[a mean-field microkinetic model on optB88-vdW//rev-vdW-DF2 (worse than guessing on published processes)] thermal atomic layer deposition of RuSi from sequential pulses of Ru₃(CO)₁₂, SiCl₄ and H₂ on the Ru/Si-terminated (110) surface of CsCl-type RuSi, doses: 10 Pa for 2 s then 100 Pa for 10 s then 100 Pa for 10 s, with 5 s purges (remark: this model missed its lab check; growth from the precursor alone may be false; the model has no sink for the precursor's carbon, so any that stays limits growth; unlimited, CVD-like growth from an endless supply of gas, off the film's composition, with solid SiO2 favoured): net Ru atom uptake per ALD cycle at 100 °C = 1.4 atoms/nm², net Si atom uptake per ALD cycle at 100 °C = 0.053 atoms/nm²
[a mean-field microkinetic model on r2SCAN+rVV10//rev-vdW-DF2 (worse than guessing on published processes)] thermal ALD of Ru on Ru(10-11) from Ru(dmpd)2, then CH3OH, doses: 10 Pa for 2 s then 100 Pa for 10 s, with 5 s purges, dmpd: 2,4-dimethylpentadienyl (remark: this model missed its lab check; the model has no sink for the precursor's carbon, so any that stays limits growth; no growth of Ru, with solid C favoured; that may be false, as this functional puts deposition too far uphill): net Ru atom uptake per ALD cycle at 100 °C = 0.00 atoms/nm², net Ru atom uptake per ALD cycle at 200 °C = 0.00 atoms/nm², net Ru atom uptake per ALD cycle at 300 °C = 0.00 atoms/nm², net Ru atom uptake per ALD cycle at 400 °C = 0.00 atoms/nm²